Calculated properties

Formula; System; Functional; Remark; Result
unsupported (001) nanosheet comprising 6 cationic layers of orthorhombic Pca21-HfO2; polar axis c, at +3% biaxial strain, with 1 × (OH⁻ added on the positive face and H⁺ added on the negative face) per 28 Å² cell; r2SCAN on r2SCAN+rVV10 geometries; not checked against measurements; "γ_surf (mean of both faces, relative to the equally strained crystal and free H2O at 0 K) 1.32 J m-2; energy relative to the bulk monoclinic (P21/c) phase without strain and free H2O at 0 K 513.6 meV per cation; energy of the corresponding bulk at the same strain with respect to unstrained monoclinic (P21/c) bulk 132.0 meV per cation"
unsupported (110) nanosheet comprising 8 cationic layers of orthorhombic Pca21-ZrO2; polar axis c, with 1 NH3 taken up on each face per 37 Å² cell; r2SCAN on r2SCAN+rVV10 geometries; not checked against measurements; "γ_surf (mean of both faces, relative to the crystal and free NH3 at 0 K) 1.06 J m-2; energy with respect to the bulk monoclinic (P21/c) phase and isolated NH3 at 0 K 356.0 meV per cation; bulk energy of the parent phase with respect to monoclinic P21/c bulk 50.0 meV per cation; integral adsorption energy per NH3, starting from the uncovered film (negative for exothermic uptake) -1.388 eV"